First-principles data

r2SCAN+rVV10 gives a freestanding anatase (I41/amd) TiO2 (110) slab with 10 cation layers (without adsorbed species) (remark: not checked against measurements; these methods wrongly put other TiO2 phases below rutile) an energy relative to bulk rutile (P42/mnm) of 475.6 meV per cation and a ΔE_bulk of the parent crystal vs. rutile (P42/mnm) of -4.3 meV per cation.